DFT results

Compound	Symmetry	System	Functional	Remark	Result
rhombohedral Mg2In3MnS8	R-3m, rhombohedral	S_i[0], 28-atom cell	PBEsol	-	mean density of states in a window of roughly ±0.4 eV centred on E_F 0.146 states/eV per atom; spin polarization P close to the Fermi level 57.63 %; total spin magnetic moment of the cell 8 Bohr magnetons; largest single-site spin moment (m_max) 3.554 Bohr magnetons
ε-Fe5Al8	-	Pd_Al (12-fold site), 1 in 16	PBEsol	doubtful	total spin magnetic moment of the cell 15.3 Bohr magnetons
rhombohedral ordered Ga1.5Al1.5BP4	R3m, rhombohedral	Si_Ga (site 2 of 3), 11.1% Si	HSE06	-	calculated largest energy gap near the Fermi level 1.366 eV; calculated HOMO-LUMO gap 0.000 eV
orthorhombic Ti2Mo3Si3	Ibam, orthorhombic	-	MACE-MPA-0 (machine-learned potential)	-	compression modulus 224 GPa
rhombohedral BaGdO2	R-3m, rhombohedral	-	r2SCAN	-	net magnetic moment μ 1.7 Bohr magnetons per atom
trigonal GeSi2	P-3m1, trigonal	Sb_Ge (next to 4 Ge), 1 in 16	OFR2	doubtful: it includes the strain energy of another functional's geometry	energy of substitution 1.0 eV
orthorhombic Cu2ZnSiS4	-	I_S (site 1 of 3), 3.12% I	r2SCAN	-	total spin magnetic moment of the cell 1 Bohr magnetons; largest single-site spin moment (m_max) 0.258 Bohr magnetons
ZrSnS2Te2	P3m1	Fe substituting for Sn (next to 6 Te), 1 in 8	rVV10	-	mean density of states in a window of roughly ±0.4 eV centred on E_F 0.429 states/eV per atom; spin polarization P close to the Fermi level -6.54 %; total spin magnetic moment of the cell 1.242 Bohr magnetons; largest single-site spin moment (m_max) 1.438 Bohr magnetons
O2I	P21/c	neutral O vacancy (site 3 of 4), 24-atom cell	PBEsol+D3(BJ)	-	calculated largest energy gap near the Fermi level 1.569 eV; calculated HOMO-LUMO gap 1.569 eV
ZrP2O7	Pnnm	(001) surface, 8.2 Å film	HSE03	-	ionisation energy 8.2 eV
rhombohedral Ta6NbCo6	R-3m, rhombohedral	(10-11) surface plane, 12.6 Å film	r2SCAN	-	mean density of states in a window of roughly ±0.2 eV centred on E_F 1.116 states/eV per atom
Ta2Nb3Ru5	P2/m	Hf substituting for Ta, 1 in 6	optB88-vdW	-	mean density of states in a window of roughly ±0.4 eV centred on E_F 0.631 states/eV per atom
RuGaF6	R-3	neutral Cu interstitial, 32-atom cell	HLE17	-	total spin magnetic moment of the cell 3 Bohr magnetons; largest single-site spin moment (m_max) 0.705 Bohr magnetons
Pb3O4	Pbam	(100) surface, 10.2 Å film	HISS	-	electron affinity 4.3 eV
tetragonal ordered TiIn0.5Ga0.5	P4/mmm, tetragonal	-	SevenNet-l3i5 (machine-learned potential)	-	V/N 17 Å³/atom
tetragonal AgZnPO4	I-4, tetragonal	(1 0 0) surface plane, 7.7 Å film	HSEsol	doubtful: it includes the strain energy of another functional's geometry	surface energy 0.6 J/m^2
monoclinic Mg2Si3O8	C2/m, monoclinic	(1 1 0) surface plane, 14.2 Å film	SevenNet-l3i5 (machine-learned potential)	-	surface energy 1.2 J/m^2
Fr2KAgF6	Fm-3m	neutral Li interstitial, 30-atom cell, from the pure elements	PBEsol	-	formation enthalpy -3.6 eV
cubic Cs2UBr6	Fm-3m, cubic	(1 1 1) surface plane, 12.7 Å film	PBEsol	-	electron affinity 4.0 eV
TiRu2Ni3Al4	-	(110)-oriented film, about 8 Å thick, with Si for the outermost Al	PBEsol	-	calculated energy gap 0.0 eV
TlHgInCl6	P312	neutral Cl vacancy, 27-atom cell	r2SCAN	-	total spin magnetic moment of the cell 1 Bohr magnetons; largest single-site spin moment (m_max) 0.385 Bohr magnetons
hexagonal TiTaAl	P6_3/mmc, hexagonal	(10-10) surface plane, 11.8 Å film	r2SCAN	-	average nearest-neighbor distance ⟨d_NN⟩ 2.646 angstrom; z_max − z_min of the slab's atomic positions 10.54 angstrom; closest atom–atom distance 2.618 angstrom
rhombohedral ZnInF6	R-3, rhombohedral	(11-20) surface plane, 7.9 Å film	r2SCAN	-	mean density of states in a window of roughly ±0.2 eV centred on E_F 0.723 states/eV per atom
tetragonal CuAgHgSiS4	I-4, tetragonal	-	PBEsol	-	E_form -0.4 eV/atom
tetragonal ordered SrAg2In1.5Al0.5	P-4m2, tetragonal	In_Ag[0] (site 1 of 3), 30-atom cell	PBEsol	-	mean density of states in a window of roughly ±0.4 eV centred on E_F 0.477 states/eV per atom
Hf2ZrNi	P4/mmm	Au substituting for Ni, 1 in 8	MVS	-	mean density of states in a window of roughly ±0.4 eV centred on E_F 0.929 states/eV per atom
tetragonal MoRh	P4/mmm, tetragonal	(1 1 0) surface plane, 5.8 Å film	r2SCAN+SOC	-	surface energy 3.1 J/m^2
tetragonal Ni5InP	P4/mmm, tetragonal	S_P, 1 in 4	r2SCAN	-	a 3.653 angstrom; lattice parameter c 6.368 angstrom; average bond length at the dopant site (8 nearest neighbors) 2.223 angstrom; change in average atomic volume 0.044 %
orthorhombic PbCd4Te5	Imm2, orthorhombic	(1 0 0) surface plane, 9.2 Å film	MS2	-	electron affinity 3.6 eV
Sr2AlO4	I4/mmm	-	PBEsol	-	C33 217.4 GPa; C44 54.72 GPa; polycrystalline Poisson's ratio ν (Hill average) 0.287; aggregate compressional wave velocity V_P 6.381 km s⁻¹; polycrystalline transverse sound velocity 3.490 km s⁻¹; Debye temperature from elastic wave velocities 497.4 K
cubic HfFeCo4	F-43m, cubic	Fe_Hf[0], 24-atom cell, from the pure elements	HSE06	doubtful: it includes the strain energy of another functional's geometry	formation enthalpy 0.7 eV
hexagonal MnGe	P6/mmm, hexagonal	(10-10) surface plane, 15.9 Å film	r2SCAN+rVV10	-	mean density of states in a window of roughly ±0.2 eV centred on E_F 0.397 states/eV per atom; spin polarization P close to the Fermi level -7.58 %; largest single-site spin moment (m_max) 3.161 Bohr magnetons